DFT results

| Formula | System | Theory | Remark | ¹¹⁵In nuclear quadrupole coupling constant (C_Q) [MHz] | Asymmetry parameter η of the electric field gradient tensor |
|---|---|---|---|---|---|
| low-density a-InGaZnO₄ (ρ = 5.53 g/cm³) | In atom (bonded to 5 O and 1 H; to 5 O without the defect; 2.34 Å from the defect) at interstitial H (charge -1; as H on metal; nearest metals In at 1.9 Å, In at 2.3 Å, Ga at 3.2 Å, In at 3.2 Å and In at 3.3 Å) | r²SCAN | such values missed their lab check, which had only other elements; a learned potential made the glass; usually not the lowest form at this charge | -346 | 0.17 |